Simulation summary

HSE06 predicts that interstitial H in amorphous In-Si-Zn oxide (In:Si:Zn = 3:1:2) (remark: a learned potential made the glass; not checked against measurements; the RPA puts such levels lower in energy; some of its traps are shallow in r2SCAN, and may ionise in a larger cell) has a σ over samples of E(+1/-1), each charge state at its most stable site of 0.17 eV.